[r2SCAN + spin-orbit coupling] Mg4V2O9 in P-3c1, no. 165, p-type transport: highest power factor over relaxation time (300 K) = 24 ×10¹⁰ W/(m K² s), highest power factor over relaxation time (600 K) = 29 ×10¹⁰ W/(m K² s), highest power factor over relaxation time (900 K) = 28 ×10¹⁰ W/(m K² s)
[HSE06 + spin-orbit coupling] Ag2CdSiTe2Se2 in C2, no. 5, n-type carriers: highest power factor over relaxation time (with a coefficient of at least 100 microvolt per K, 300 K) = 1.4 ×10¹⁰ W/(m K² s), highest power factor over relaxation time (with a coefficient of at least 100 microvolt per K, 600 K) = 3.9 ×10¹⁰ W/(m K² s), highest power factor over relaxation time (with a coefficient of at least 100 microvolt per K, 900 K) = 16 ×10¹⁰ W/(m K² s)
[HSE06 + spin-orbit coupling] ilmenite-type TlSbO3 in R-3, holes: highest power factor over relaxation time (300 K) = 3.9 ×10¹⁰ W/(m K² s), highest power factor over relaxation time (600 K) = 15 ×10¹⁰ W/(m K² s), highest power factor over relaxation time (900 K) = 28 ×10¹⁰ W/(m K² s)
[HSE06 + spin-orbit coupling] Ba3P14 in P21/c, no. 14, n-type carriers: highest power factor over relaxation time (300 K) = 13 ×10¹⁰ W/(m K² s), highest power factor over relaxation time (600 K) = 23 ×10¹⁰ W/(m K² s), highest power factor over relaxation time (900 K) = 27 ×10¹⁰ W/(m K² s)